First-principles data

Q: What does PET-OMat-S (machine-learned potential) give for tetragonal V2TaZrGe2 [P4mm]?
A: The Voigt–Reuss–Hill shear modulus is 51.66 GPa, the Young's modulus (Voigt–Reuss–Hill average) is 140.3 GPa, the single-crystal elastic constant C11 is 197.2 GPa, the single-crystal elastic constant C12 is 191.7 GPa, the single-crystal elastic constant C13 is 96.93 GPa and the single-crystal elastic constant C33 is 317.4 GPa.

Task: estimate the HISS result for orthorhombic Mo2NbZrGe2 [Pmn2_1].
Answer: calculated band gap 0.00 eV

Task: estimate the EAM (force field) result for orthorhombic Ag3Cu3Ti2 [Pmm2] (1 + 1 superlattice).
Answer: bulk modulus K 120 GPa

Task: estimate the GGA-PBEsol result for YGaGe2 [P4/mmm].
Answer: bulk modulus K 81 GPa

Q: What does r²SCAN give for a nanosheet of tantalum(IV) sulfide (two layers, turned 180°, S over S)?
A: The vacuum work function is 6.09 eV.

Task: estimate the MACE-MPA-0 (machine-learned potential) result for orthorhombic NiTaP [Pnma].
Answer: V/N 13.0 Å3/atom

Q: What does PBEsol+DMFT give for hexagonal Ni4Ru3Co3Y2 [P6/mmm] (2 + 2 superlattice)?
A: The largest screened d-shell local moment in the paramagnetic phase is 0.789 μ_B, the maximum short-time (τ = 0) d-shell moment is 1.611 μ_B and the quasi-particle mass in units of the bare band mass is 1.944.

Q: What does r²SCAN give for trigonal ScNaS2 [P3m1]?
A: The V/N is 20.3 Å3/atom.

Q: What does PET-OMAD-S (machine-learned potential) give for trigonal Cu2SnIn [P-3m1] (2 + 2 superlattice)?
A: The bulk modulus K is 84 GPa.

Q: What does PBEsol+DMFT give for tetragonal Ni4Fe2NbTa [P4/mmm] (1 + 1 superlattice)?
A: The largest screened d-shell local moment in the paramagnetic phase is 0.591 μ_B, the maximum short-time (τ = 0) d-shell moment is 1.811 μ_B and the quasi-particle mass in units of the bare band mass is 1.611.

Q: What does rigid-ion Morse (force field) give for hexagonal strontia [P6_3/mmc]?
A: The bulk modulus K is 73 GPa.
In experiments on SrO (Fm-3m), the bulk modulus is 91.2 GPa (adiabatic).

Task: estimate the GGA-PBEsol result for monoclinic Cu2Zr2SiGeP2 [P2_1/m] (2 + 2 superlattice).
Answer: calculated band gap 0.00 eV